DFT results

Within PBEsol, a single Mo adatom on Cu(100) covered by one pseudomorphic Zn layer (remark: the same calculation in r2SCAN+rVV10 missed its lab check on metal adatoms; the adatom is metastable, as it's lower once it enters or rearranges the surface; the adatom is partly embedded, or the surface buckles under it; the added element's arrangement is assumed) is found to have an adatom binding energy relative to the free atom (negative = bound) of -3.105 eV.